{"compound": "rock-salt SnSb", "space_group": "Fm-3m", "system": "neutral Sn vacancy, 32-atom cell, Sb-rich", "method": "LDA", "remark": "doubtful: it includes the strain energy of another functional's geometry", "ΔE_f [eV]": 1.45}
{"compound": "Ga3Se2S", "space_group": "Cm", "system": "neutral V_{Se} (site 3 of 4), supercell size: 36 atoms", "method": "HSE06@PBE", "calculated max. energy gap near E_F [eV]": 0.955, "calculated HOMO-LUMO energy gap ΔE_HL [eV]": 0.955}
{"compound": "ZrNbN2", "space_group": "P-6m2", "system": "neutral V_{Nb}, 36-atom host supercell, chemical potentials taken from the elemental phases", "method": "r²SCAN", "remark": "doubtful: it includes the strain energy of another functional's geometry", "ΔE_f [eV]": 3.25}
{"compound": "perovskite KMgF3", "space_group": "Pm-3m", "system": "neutral Mg vacancy, 40-atom cell", "method": "mBJ", "net magnetic moment of the simulation cell (spin only) [Bohr magnetons]": 2, "highest spin moment of any atom [Bohr magnetons]": 0.290}
{"compound": "Mg4ZnO5", "space_group": "C2/m", "method": "GGA-PBE", "calculated max. energy gap near E_F [eV]": 3.566, "calculated HOMO-LUMO energy gap ΔE_HL [eV]": 3.566}
{"compound": "In4AsP3", "space_group": "P-43m", "method": "GFN1-xTB (tight binding)", "B_0 [GPa]": 64}
{"compound": "GeSiS4", "space_group": "I-4", "system": "As substituting for S, 1 in 20", "method": "HSE06@PBE", "remark": "doubtful", "calculated max. energy gap near E_F [eV]": 1.493}
{"compound": "MnFeNi", "space_group": "I4mm", "method": "GGA-PBEsol", "remark": "doubtful", "elastic stiffness c12 [GPa]": 42.65, "elastic stiffness c13 [GPa]": 155.5, "elastic stiffness c33 [GPa]": 333.2, "elastic stiffness c44 [GPa]": 175.1, "highest spin moment of any atom [Bohr magnetons]": 1.634, "polycrystalline Poisson's ratio ν (Hill average)": 0.256}
{"compound": "TiMoAl4", "space_group": "Amm2", "system": "Ga_{Al} (site 3 of 4), 1 out of 24", "method": "r²SCAN", "mean density of states in a window of roughly ±0.4 eV centred on E_F [states/eV per atom]": 0.567}
{"compound": "Ti2Cl3I2Br", "space_group": "Pm", "method": "r²SCAN", "highest spin moment of any atom [Bohr magnetons]": 0.000}
{"compound": "C40 WSi2(0001) surface", "system": "film 11.0 angstroms in thickness", "method": "PET-OMat-S (machine-learned potential)", "specific surface energy [J m⁻²]": 1.62}
{"compound": "TaSiC2", "space_group": "P3m1", "system": "neutral V_{Si} (site 2 of 2), +1.5% biaxial strain in the (0001) plane of the ordered structure, 32-atom supercell", "method": "GGA-PBE", "average outward movement of the atoms coordinating the defect site [Å]": 0.335, "largest host-atom relaxation distance [Å]": 0.459}